With optB88-vdW//rev-vdW-DF2, we obtain for the decomposition of surface-bound Al(CH3)F to surface-bound Al(CH3) and fluorine adatom on Rh(100) (remark: the same calculation in rev-vdW-DF2 missed its lab check) a forward barrier Ea,fwd, referenced to the adsorbed reactant of 0.95 eV.

With r2SCAN+rVV10//rev-vdW-DF2, we obtain for acac dissociation from adsorbed Ir(acac)(CO)2 into Ir(CO)2* + acac* on O-precovered Ir(111) (5.0 O/nm²) (1.61 nm² cell, acac: acetylacetonate) (remark: the same calculation in rev-vdW-DF2 missed its lab check on clean surfaces' barriers; only an estimate, as no saddle converged) a forward barrier Ea,fwd, referenced to the adsorbed reactant of 1.06 eV, an energy of the activated complex relative to the reactant in the gas phase of -2.06 eV and a transition-state energy relative to that on the clean surface, both referenced to the gas phase of 0.34 eV.

With RPBE//rev-vdW-DF2, we obtain for the reaction BH2OC(CF3)(CHC(CF3)(O))* → hfac* + BH2* on Ru(0001) (hfac: hexafluoroacetylacetonate) (remark: a lower, chelated state may have been missed) a forward barrier Ea,fwd, referenced to the adsorbed reactant of 0.78 eV.

With optB88-vdW//rev-vdW-DF2, we obtain for the bond-breaking step HCOOH* → HCOO* + H* on chlorine-precovered molybdenum (321), 7.2 Cl nm⁻² (1.11 nm² surface supercell) (remark: the same calculation in rev-vdW-DF2 missed its lab check on clean surfaces' barriers; the layer rearranges into a higher form than its reference, and a lower one may exist) a forward barrier Ea,fwd, referenced to the adsorbed reactant of 0.31 eV.